Task: estimate the r²SCAN on HSE06 geometries result for a defect pair of a substitutional Si impurity at the Zn site and a substitutional Cu impurity at the Zn site in OZn (charge +2, spin 1/2, about C1 symmetry, nucleus: O with 1 Cu at 1.88 Å and 3 Zn at 1.98 to 2.00 Å, 1.88 Å from the atom with the most spin) (remark: in a test radical the isotropic part was over 25% off the all-electron value).
Answer: isotropic part of the ¹⁷O hyperfine tensor -17.7 MHz and anisotropic ¹⁷O hyperfine coupling constant b (A∥ = a + 2b) -14.5 MHz

Task: estimate the HSE06 result for a defect pair of interstitial Ga and a substitutional Mg impurity at the Ga site in monoclinic Ga<sub>2</sub>O<sub>3</sub> (charge +1, spin 1/2, on the Ga site with 6 O at a mean 2.00 Å, about C1 symmetry, nucleus: O with 2 Ga at 1.82 Å and 1 Mg at 2.05 Å, 2.92 Å from the atom with the most spin) (remark: this charge is never the stable one).
Answer: isotropic part of the ¹⁷O hyperfine tensor -78.5 MHz, anisotropic ¹⁷O hyperfine coupling constant b (A∥ = a + 2b) -14.4 MHz, ¹⁷O C<sub>Q</sub> 4.84 MHz, η<sub>Q</sub> 0.41, N↑ − N↓ in the atom's Voronoi cell 0.092 electrons and local s-channel spin population (PAW-sphere projection) 0.009 electrons

Task: estimate the PBEsol on HSE06 geometries result for Ti on Hf's site next to Zr on Hf's site in HfO2 (Pca21) (charge -1, spin 1/2, about C1 symmetry, nucleus: O with 2 Hf at 2.01 to 2.10 Å and 1 Ti at 2.11 Å, 2.11 Å from the atom with the most spin) (remark: the electron may be partly the host's own).
Answer: isotropic part of the ¹⁷O hyperfine tensor 3.92 MHz, anisotropic ¹⁷O hyperfine coupling constant b (A∥ = a + 2b) -1.23 MHz, ¹⁷O C<sub>Q</sub> 1.55 MHz and N↑ − N↓ in the atom's Voronoi cell 0.011 electrons

Task: estimate the r²SCAN on HSE06 geometries result for a substitutional Bi impurity at the Ti site in anatase O<sub>2</sub>Ti (charge 0, spin 1/2, about D2d symmetry, nucleus: O with 2 Ti at 1.89 to 1.96 Å and 1 Bi at 2.11 Å, 2.11 Å from the atom with the most spin, mean of 4 alike) (remark: this charge is never the stable one; in a test radical the isotropic part was over 25% off the all-electron value).
Answer: isotropic part of the ¹⁷O hyperfine tensor -57.3 MHz and anisotropic ¹⁷O hyperfine coupling constant b (A∥ = a + 2b) -12.5 MHz

Task: estimate the DD-PBE0 on HSE06 geometries result for a defect pair of a substitutional Zr impurity at the Y site and a substitutional Hf impurity at the Y site in cubic O<sub>3</sub>Y<sub>2</sub> (charge +1, spin 1/2, on the Y site with 6 O at a mean 2.28 Å and the Y site with 6 O at a mean 2.28 Å, about C1 symmetry, nucleus: O with 4 Y at 2.23 to 2.30 Å, 4.45 Å from the atom with the most spin).
Answer: isotropic part of the ¹⁷O hyperfine tensor -11.1 MHz, anisotropic ¹⁷O hyperfine coupling constant b (A∥ = a + 2b) -3.19 MHz, ¹⁷O C<sub>Q</sub> -0.76 MHz and N↑ − N↓ in the atom's Voronoi cell 0.055 electrons

Q: What does HSE06 give for Na on Mg's site next to a vacancy of Mg in MgO (Fm-3m) (charge 0, spin 3/2, about Cs symmetry, nucleus: O with 6 Mg at 2.09 to 2.16 Å, 2.77 Å from the atom with the most spin)?
A: The isotropic part of the ¹⁷O hyperfine tensor is -3.44 MHz, the anisotropic ¹⁷O hyperfine coupling constant b (A∥ = a + 2b) is -4.36 MHz, the ¹⁷O C<sub>Q</sub> is -1.44 MHz, the η<sub>Q</sub> is 0.35, the N↑ − N↓ in the atom's Voronoi cell is 0.075 electrons and the local s-channel spin population (PAW-sphere projection) is 0.002 electrons.

Q: What does r²SCAN on HSE06 geometries give for As on Ge's site next to Si on Ge's site in rutile GeO2 (P42/mnm) (charge 0, spin 1/2, about C2v symmetry, nucleus: O with 3 Ge at 1.88 to 1.90 Å, 4.34 Å from the atom with the most spin, mean of 2 alike) (remark: this charge is never the stable one; in a test radical the isotropic part was over 25% off the all-electron value)?
A: The isotropic part of the ¹⁷O hyperfine tensor is -22.5 MHz and the anisotropic ¹⁷O hyperfine coupling constant b (A∥ = a + 2b) is -1.28 MHz.

Task: estimate the DD-PBE0 on HSE06 geometries result for a defect pair of interstitial H and a substitutional Ca impurity at the Al site in α-Al<sub>2</sub>O<sub>3</sub> (R-3c, No. 167) (charge -1, spin 1/2, about C1 symmetry, nucleus: O with 4 Al at 1.86 to 2.01 Å and 1 H at 2.01 Å, 2.01 Å from the atom with the most spin) (remark: this charge is never the stable one).
Answer: isotropic part of the ¹⁷O hyperfine tensor -43.9 MHz, anisotropic ¹⁷O hyperfine coupling constant b (A∥ = a + 2b) -9.94 MHz, ¹⁷O C<sub>Q</sub> 2.14 MHz and N↑ − N↓ in the atom's Voronoi cell 0.054 electrons

Q: What does PBEsol on HSE06 geometries give for a substitutional Y impurity at the Zr site in ordered Hf<sub>0.5</sub>Zr<sub>0.5</sub>O<sub>2</sub> (Pc, No. 7) (polar orthorhombic phase, Hf and Zr in alternate (001) planes, charge 0, spin 1/2, about C1 symmetry, nucleus: O with 2 Hf at 2.05 to 2.28 Å and 1 Zr at 2.18 Å, 2.39 Å from the atom with the most spin) (remark: a lower, rearranged state exists)?
A: The isotropic part of the ¹⁷O hyperfine tensor is -20.7 MHz, the anisotropic ¹⁷O hyperfine coupling constant b (A∥ = a + 2b) is -41.8 MHz, the ¹⁷O C<sub>Q</sub> is -3.93 MHz and the N↑ − N↓ in the atom's Voronoi cell is 0.271 electrons.

Task: estimate the DD-PBE0 on HSE06 geometries result for a defect pair of a substitutional Sr impurity at the Zr site and a substitutional N impurity at the O site in monoclinic O<sub>2</sub>Zr (charge +2, spin 1/2, on the O site with 3 Zr at a mean 2.09 Å, about C1 symmetry, nucleus: O with 1 N at 1.36 Å and 3 Zr at 2.26 to 2.42 Å, 1.36 Å from the atom with the most spin).
Answer: isotropic part of the ¹⁷O hyperfine tensor -12.4 MHz, anisotropic ¹⁷O hyperfine coupling constant b (A∥ = a + 2b) -22.2 MHz, ¹⁷O C<sub>Q</sub> -12.2 MHz and N↑ − N↓ in the atom's Voronoi cell 0.116 electrons

Task: estimate the r²SCAN on HSE06 geometries result for a substitutional Os impurity at the Ti site in antiferrodistortive O<sub>3</sub>SrTi (charge +2, spin 1, about C1 symmetry, nucleus: O with 2 Ti at 1.87 to 2.05 Å and 2 Sr at 2.69 to 2.70 Å, 4.29 Å from the atom with the most spin) (remark: some of the distortion may be the host's own; in a test radical the isotropic part was over 25% off the all-electron value).
Answer: isotropic part of the ¹⁷O hyperfine tensor -1.01 MHz and anisotropic ¹⁷O hyperfine coupling constant b (A∥ = a + 2b) -0.86 MHz

Task: estimate the DD-PBE0 on HSE06 geometries result for a substitutional Mn impurity at the Hf site in hafnon (HfO<sub>4</sub>Si) (charge -2, spin 5/2, about D2d symmetry, nucleus: O with 1 Si at 1.63 Å and 2 Hf at 2.07 to 2.33 Å, 4.57 Å from the atom with the most spin, mean of 4 alike).
Answer: isotropic part of the ¹⁷O hyperfine tensor -0.38 MHz, anisotropic ¹⁷O hyperfine coupling constant b (A∥ = a + 2b) -0.14 MHz, ¹⁷O C<sub>Q</sub> -2.86 MHz and N↑ − N↓ in the atom's Voronoi cell 0.002 electrons